Computed values

BaSnO3 in its perovskite form, (001) film at +3% biaxial strain, space group Fmmm
functional: r2SCAN+rVV10
remark: not checked against measurements; its symmetry isn't settled
strain-induced energy change ΔE from the zero-stress state: 120.0 meV per formula unit
in-plane stress (σxx + σyy)/2 (tensile positive): 8.6 GPa